r2SCAN+rVV10 predicts that CsPbInBr₄ (I4mm) has a nearest neighbours (Pb–Br) of 2.84 Å, a nearest neighbours (In–Br) of 2.88 Å and a nearest neighbours (Cs–Br) of 3.42 Å. r2SCAN+rVV10 predicts that Rb₃Sc₂NpTe₆ (C2/m) has a nearest neighbours (Sc–Te) of 2.97 Å, a nearest neighbours (Np–Te) of 3.14 Å and a nearest neighbours (Rb–Te) of 3.53 Å.